| Formula | Symmetry | System | Functional | Remark | Result |
|---|---|---|---|---|---|
| Hf₂IrRh | Fm-3m | at the lattice parameters of Y₂IrRh | DFT-HSE06 | - | density of states within about 0.2 eV of the Fermi level 0.659 states/eV per atom; mean Fermi velocity 5.430 10⁵ m/s |
| Ca4AuCu | I422 | +2% biaxial strain in the (001) plane, other dimensions held | DFT-HSE06 | - | density of states within about 0.2 eV of the Fermi level 0.597 states/eV per atom; energy relative to the unstrained cell 5.738 meV/atom; mean in-plane stress, positive in tension 1.344 GPa |
| CGe | I2₁2₁2₁ | - | DFT-r2SCAN | - | density of states within about 0.2 eV of the Fermi level 0.023 states/eV per atom |
| MoRuHg | I4mm | - | DFT-r2SCAN | - | density of states within about 0.2 eV of the Fermi level 0.724 states/eV per atom; mean Fermi velocity 4.170 10⁵ m/s |
| La₂Ge₂Se | R-3m | at the lattice parameters of La₂Ge₂Te | GAM | - | density of states within about 0.2 eV of the Fermi level 0.624 states/eV per atom |
| PdIn₂ | I4/mcm | - | HISS+SOC | doubtful | density of states within about 0.2 eV of the Fermi level 0.316 states/eV per atom |
| BaMg₂AgSi | I4mm | - | SOGGA | - | density of states within about 0.2 eV of the Fermi level 0.434 states/eV per atom |
| Zr₃S₂SeTe₃ | Cm | 6 GPa | HSE06+D3(BJ) | - | density of states within about 0.2 eV of the Fermi level 0.251 states/eV per atom |
| ScNbP₂ | R-3m | - | TM | - | density of states within about 0.2 eV of the Fermi level 0.376 states/eV per atom; mean Fermi velocity 4.870 10⁵ m/s |
| Hf₂ZrSe₂Te₄ | P3m1 | uniaxial strain ε = +1.6% along [11-20] | rVV10 | - | density of states within about 0.2 eV of the Fermi level 0.225 states/eV per atom; energy relative to the unstrained cell 1.492 meV/atom; uniaxial stress, positive in tension 1.097 GPa |
| Ta₂WSiC₄ | P3m1 | +1.6% biaxial strain parallel to (0001), zero out-of-plane strain | DFT (LDA) | - | density of states within about 0.2 eV of the Fermi level 0.508 states/eV per atom; energy relative to the unstrained cell 9.363 meV/atom; mean in-plane stress, positive in tension 7.260 GPa |
| Ta₂Ti₃Ge | R-3m | - | r²SCAN+SOC | - | density of states within about 0.2 eV of the Fermi level 1.216 states/eV per atom |
| Ba2Mg3Ga | R-3m | - | DFT (LDA) | - | density of states within about 0.2 eV of the Fermi level 0.803 states/eV per atom |
| CaRh₂ZnSi | I4mm | 5 GPa | DFT (LDA) | - | density of states within about 0.2 eV of the Fermi level 0.232 states/eV per atom |
| CrB-type YGe | Cmcm | +3.6% shear strain between [010] and [100] | MS0 | - | density of states within about 0.2 eV of the Fermi level 0.473 states/eV per atom; mean Fermi velocity 4.862 10⁵ m/s; energy relative to the unstrained cell 4.694 meV/atom; shear stress 1.879 GPa |
| MoCr₂Al | Fm-3m | - | DFT (LDA) | - | density of states within about 0.2 eV of the Fermi level 0.741 states/eV per atom; mean Fermi velocity 2.000 10⁵ m/s; spin polarisation near the Fermi level -6.29 %; largest spin moment on one atom 1.450 μB |
| ZrCu₂Ga | Fm-3m | - | DFT-PBEsol | - | density of states within about 0.2 eV of the Fermi level 0.294 states/eV per atom; mean Fermi velocity 7.504 10⁵ m/s |
| YZrAg2 | Amm2 | - | DFT-PBEsol | - | density of states within about 0.2 eV of the Fermi level 1.127 states/eV per atom; mean Fermi velocity 2.248 10⁵ m/s; shear modulus (Hill average) 18.58 GPa; Young's modulus (Hill average) 51.93 GPa; Drude plasma energy (mean over directions) 3.172 eV; resistivity times mean free path, ρλ (mean over directions) 13.71 10⁻¹⁶ Ω m² |
| Ti2SiMoC4 | P3m1 | - | DFT-PBEsol | - | density of states within about 0.2 eV of the Fermi level 0.281 states/eV per atom; shear modulus (Hill average) 57.60 GPa; Young's modulus (Hill average) 157.5 GPa; elastic constant C11 299.3 GPa; elastic constant C12 142.6 GPa; elastic constant C13 138.1 GPa |
| BaAgAl | P4/nmm | - | r²SCAN+SOC | - | density of states within about 0.2 eV of the Fermi level 0.899 states/eV per atom |
| Zr₂SnN | R-3m | - | DFT-HSE06 | - | density of states within about 0.2 eV of the Fermi level 0.389 states/eV per atom; mean Fermi velocity 7.001 10⁵ m/s; shear modulus (Hill average) 57.50 GPa; Young's modulus (Hill average) 152.8 GPa; elastic constant C11 247.7 GPa; elastic constant C12 102.2 GPa |
| ScAgPtZn | F-43m | - | DFT-r2SCAN | - | density of states within about 0.2 eV of the Fermi level 0.473 states/eV per atom; mean Fermi velocity 6.830 10⁵ m/s; Drude plasma energy (mean over directions) 6.083 eV; resistivity times mean free path, ρλ (mean over directions) 9.597 10⁻¹⁶ Ω m² |
| IrPdNi₂Ge₂ | P4mm | - | MS1 | - | density of states within about 0.2 eV of the Fermi level 0.413 states/eV per atom |
| LaNiAl₄Ge₂ | R-3m | +2% equibiaxial strain in (0001) | HISS+SOC | - | density of states within about 0.2 eV of the Fermi level 0.172 states/eV per atom; energy relative to the unstrained cell 9.660 meV/atom; mean in-plane stress, positive in tension 3.885 GPa |